rev-vdW-DF2 run on formation of HCO* and OH* from HCOOH* on iridium (111) precovered with CO at an areal density of 7.8 × 10¹⁴ cm⁻², supercell area of 1.03 nm² (remark: this method missed its lab check on clean surfaces' barriers; the layer rearranges into a higher form than its reference, and a lower one may exist; any barrier to entering the layer is left out) finished: transition-state energy relative to the gas-phase reactant = 0.16 eV
rev-vdW-DF2 run on formation of N(CH3)2* and NH2* from (CH3)2NNH2* on molybdenum (110) precovered with NH at an areal density of 10.7 × 10¹⁴ cm⁻², supercell area of 1.12 nm² (remark: this method missed its lab check on clean surfaces' barriers; any barrier to entering the layer is left out; further bonds break past the saddle) finished: transition-state energy relative to the gas-phase reactant = 0.11 eV
optB88-vdW//rev-vdW-DF2 run on elementary step CH3CH2OH* → CH2CH2OH* + H* on F-covered Ru(0001) with 11.8 preadsorbed F atoms per nm², supercell area of 1.02 nm² (remark: the same calculation in rev-vdW-DF2 missed its lab check on clean surfaces' barriers; the barrier may be too high, as the path starts above the reactants' lowest state; any barrier to entering the layer is left out) finished: transition-state energy relative to the gas-phase reactant = 0.18 eV
RPBE//rev-vdW-DF2 run on NbSi2(10-12) surface reaction CH4* → CH3* + H* (Si-terminated slab, 15.6 at./nm² of preadsorbed Si), supercell area of 1.53 nm² (remark: the layer has a lower arrangement that the search missed; the layer is metastable) finished: transition-state energy relative to the gas-phase reactant = 2.10 eV, coverage-induced shift of the transition-state energy from its clean-surface value, both relative to the gas phase = 0.67 eV
optB88-vdW//rev-vdW-DF2 run on the reaction HCl* → Cl* + H* on Al-terminated Al3Ta(110) precovered with 8.6 Cl per nm², 1.4 nm² cell (remark: the same calculation in rev-vdW-DF2 missed its lab check on clean surfaces' barriers; the layer has a lower arrangement that the search missed; the surface itself rearranges; may include a further rebuilding of the surface) finished: transition-state energy relative to the gas-phase reactant = 0.50 eV, coverage-induced shift of the transition-state energy from its clean-surface value, both relative to the gas phase = 0.62 eV
rev-vdW-DF2 run on reaction Ni(CH2CHCH2)(Cp)* → Ni(CH2CCH2)(Cp)* + H* on Ni-terminated δ-Ni2Si(100) (axes b < a < c) precovered with 4.8 I per nm², supercell area of 1.05 nm² (remark: this method missed its lab check on clean surfaces' barriers; the barrier may be too high, as the path starts above the reactants' lowest state; the layer rearranges into a higher form than its reference, and a lower one may exist; a lower path may have been missed; any barrier to entering the layer is left out) finished: transition-state energy relative to the gas-phase reactant = 0.29 eV
optB88-vdW//rev-vdW-DF2 run on reaction Cu(P(CH3)3)(Cp)* → Cu(cyclo[CCHCHCHCH])(P(CH3)3)* + H* on Al-terminated θ-CuAl2(001) precovered with 6.6 CH3 per nm², supercell area of 1.83 nm² (remark: the same calculation in rev-vdW-DF2 missed its lab check on clean surfaces' barriers; the layer rearranges into a higher form than its reference, and a lower one may exist) finished: transition-state energy relative to the gas-phase reactant = 0.29 eV
optB88-vdW//rev-vdW-DF2 run on AlCl3* → AlCl2* + Cl* on Al/Sc-terminated Al3Sc(111) with 2.5 Me-amd per nm², 2.03 nm² cell, Me-amd: N,N'-dimethylacetamidinate (remark: the same calculation in rev-vdW-DF2 missed its lab check on clean surfaces' barriers; the saddle has no imaginary mode on a rigid slab; the layer rearranges into a higher form than its reference, and a lower one may exist) finished: transition-state energy relative to the gas-phase reactant = -1.50 eV
r2SCAN+rVV10//rev-vdW-DF2 run on reaction Ni(dmap)2* → Ni(dmap)* + dmap* on Al-terminated NiAl(100), dmap: 1-dimethylamino-2-propoxide (remark: the same calculation in rev-vdW-DF2 missed its lab check) finished: transition-state energy relative to the gas-phase reactant = -5.66 eV
rev-vdW-DF2 run on the reaction Rh(acac)3* → Rh(acac)2* + acac* on Rh(211) precovered with 5.6 NH per nm², 1.78 nm² cell, acac: acetylacetonate (remark: this method missed its lab check on clean surfaces' barriers; any barrier to entering the layer is left out; DFT didn't follow the whole path) finished: transition-state energy relative to the gas-phase reactant = 0.00 eV
r2SCAN+rVV10//rev-vdW-DF2 run on the reaction Ti(C6H6)2* → Ti(cyclo[CCHCHCHCHCH])(C6H6)* + H* on Si-terminated C54-TiSi2(111) precovered with 13.2 H per nm², 1.82 nm² cell (remark: the same calculation in rev-vdW-DF2 missed its lab check on clean surfaces' barriers; the layer has a lower arrangement that the search missed; the surface itself rearranges; counts from the reactant's rearranged layer; the search may have missed a lower arrangement of the layer; may include a further rebuilding of the surface; any barrier to entering the layer is left out) finished: transition-state energy relative to the gas-phase reactant = 0.23 eV
rev-vdW-DF2 run on the reaction Al(CH3CH(CH2)CH3)2(Cp)* → Al(CH3CH(CH2)CH3)(Cp)* + CH3CH(CH2)CH3* on Al-terminated Ni2Al3(10-11) (remark: this method missed its lab check) finished: transition-state energy relative to the gas-phase reactant = -1.64 eV
rev-vdW-DF2 run on AlI3* dissociation to AlI2* + I* on the Al/Ir termination of IrAl(110), I-precovered at 4.9 nm⁻², supercell area of 1.02 nm² (remark: this method missed its lab check on clean surfaces' barriers; any barrier to entering the layer is left out) finished: transition-state energy relative to the gas-phase reactant = -0.48 eV
RPBE//rev-vdW-DF2 run on the reaction Si3H8* → SiH3SiHSiH3* + H* on Si-terminated HfSi(210) (axes b < c < a) (remark: the barrier may be too low, as DFT didn't follow the whole path) finished: transition-state energy relative to the gas-phase reactant = -0.41 eV
r2SCAN+rVV10//rev-vdW-DF2 run on reaction RhCl(CO)2* → Rh(CO)2* + Cl* on Si-terminated MnP-type RhSi(011) (axes b < a < c) precovered with 7.6 Cl per nm², supercell area of 1.58 nm² (remark: the same calculation in rev-vdW-DF2 missed its lab check on clean surfaces' barriers; the layer rearranges into a higher form than its reference, and a lower one may exist; any barrier to entering the layer is left out) finished: transition-state energy relative to the gas-phase reactant = -2.19 eV
RPBE//rev-vdW-DF2 run on the reaction TiCpCl3* → TiCl3* + (Cp)* on Al-terminated Al3Ti(110) precovered with 17.1 H per nm², 1.4 nm² cell (remark: the layer rearranges into a higher form than its reference, and a lower one may exist; the search may have missed a lower arrangement of the layer; the path may rise further; any barrier to entering the layer is left out; only an estimate, as no saddle converged) finished: transition-state energy relative to the gas-phase reactant = 1.78 eV